Computed values

Compound	Symmetry	Case	Theory	Result
1T-CrS₂	-	-	HSE12	calculated band gap 0.0 eV
NbVPt₂	P4/mmm	-	MS-B86bl	density of states within about 0.2 eV of the Fermi energy 0.583 states/eV per atom; mean Fermi velocity ⟨vF⟩ 5.260 10⁵ m/s
Au4Al2Sn3BiSb2	I-42m	on the lattice of Au4In2Sn3BiSb2	MACE-MPA-0 (machine-learned potential)	min. optical phonon freq. at Γ (imag. as negative) 19.15 1/cm
Ga₂In₂As₂PSb	P2	-	DFT-PBEsol	formation enthalpy -0.2 eV atom⁻¹
Ca₄H₆BrCl	C2/m	+1.5% isotropic strain within the (010) plane	DFT-r2SCAN	V/N 15 Å³/atom
CuInNO	Pmc2₁	-	DFT (LDA)	density of states within about 0.2 eV of the Fermi energy 0.558 states/eV per atom
Ni2GeO4	Fd-3m	-	mBEEF	calculated band gap 2.1 eV
La₂YSnN	P4/mmm	-	vdW-DF	V/N 27 Å³/atom